First-principles data

1. Ca2Zn2CuAl (#63): PET-MAD-S 1.6 (machine-learned potential) bulk modulus 55 GPa
2. CdAt2 (C2/m): DFT-r2SCAN effective mass of electrons 0.14 mₑ
3. PbMn2Cl6(11-20) surface (#162), 12.9 Å thick film: DFT-HSE06 ionisation energy 7.4 eV
4. Pd8In (I4/mmm), (110) surface, 17.6 Å film: DFT-r2SCAN mean NN distance 2.771 Å, vertical distance between the film's topmost and bottommost nuclei 15.80 Å, shortest interatomic contact 2.764 Å
5. VCr2Mn3(101) surface (#123), 8.0 Å thick film: PET-OMat-S (machine-learned potential) γ_surf 3.0 J m-2
6. Ni3Pt3Al2 (#69): PET-OMat-S (machine-learned potential) bulk modulus 197 GPa
7. ordered Ge2.5Si4.5C (#8), Ga_{Si} center (site 6 of 9), 1/27 substitution: DFT-r2SCAN energy of substitution 0.6 eV
8. BaZrSiO5 (C2/c), neutral Ba-on-Zr antisite, 32-atom cell: BEEF-vdW total magnetic moment per cell 1.998 μ_B, largest atomic spin magnetic moment 0.443 μ_B
9. Li2HgSiSe4 (I-42m), (100) surface, 8.6 Å film: DFT-PBEsol conduction band minimum below the vacuum level 4.3 eV
10. Ca2MgPd2(100) surface (#71), 10.8 Å thick film: DFT (LDA) electronic density of states near the Fermi level (within about 0.2 eV) 0.485 states/eV per atom
11. LaNpAu4Ge4 (Cmmm): r2SCAN-L (remark: doubtful: it includes the strain energy of another functional's geometry) mixing energy relative to NpAu2Ge2 and LaAu2Ge2 in the I4/mmm structure 236.0 meV per atom
12. Hf4MnRh3 (#123): MACE-MPA-0 (machine-learned potential) enthalpy of formation -0.7 eV atom⁻¹
13. Co2N(100) surface (#58), 8.4 Å thick film: DFT-r2SCAN WF 4.5 eV
14. BaIn2Ga (#38): DFT-r2SCAN mean atomic volume 29 Å^3/atom
15. V8Ru (#139): N12 theoretical E_gap 0.0 eV
16. WMoPtAl9 (P312), neutral W-on-Al antisite (site 2 of 4), 36-atom cell, from the pure elements: SevenNet-l3i5 (machine-learned potential) defect formation energy 0.8 eV
17. SrTiIr (#129), substitutional vanadium on the titanium site, 1/8 substitution: OFR2 electronic density of states near the Fermi level (within about 0.4 eV) 0.917 states/eV per atom
18. Al2O3 (#60), As_{Al} center, 1/16 substitution: DFT-PBEsol energy of substitution 6.3 eV
19. AgNi2GaF8(100) surface (#65), 10.0 Å thick film: DFT-HSE06 ionisation energy 7.0 eV
20. BeCdZn2S4 (#160), neutral Cu_{i} center, 32-atom cell, μi = μi(pure element): DFT-HSE06 (remark: doubtful: it includes the strain energy of another functional's geometry) defect formation energy 2.7 eV
21. DyCu2Si2(100) surface (#139), 7.8 Å thick film: DFT-PBEsol WF 4.1 eV
22. ZrTi4 (I4/m): DFT-HSE06 theoretical E_gap 0.0 eV
23. Y6As3TeS2 (#12), neutral Vac_{As} center (site 2 of 2), 36-site supercell: r2SCAN+SOC electronic density of states near the Fermi level (within about 0.4 eV) 0.364 states/eV per atom
24. Au4Ag4Sn (I4/mmm), neutral Au vacancy, 27-atom cell, from the pure elements: DFT (LDA) (remark: doubtful: it includes the strain energy of another functional's geometry) defect formation energy 1.0 eV